Calculated properties

Within r2SCAN+U, Ca2 O4 V1 [P21/c] is found to have a cell volume per atom of 13.2 Å^3/atom.